With r²SCAN+SOC, we obtain for rhombohedral SrLa3MgIn3 in R3m (remark: doubtful: it includes the strain energy of another functional's geometry) an energy of mixing from La4MgIn3 and Sr4MgIn3 in the R-3m structure of -3.092 meV/atom.